r²SCAN run on tetragonal GaAlP₂ (No. 115), (001)-oriented surface finished: surface energy σ = 1.21 J/m2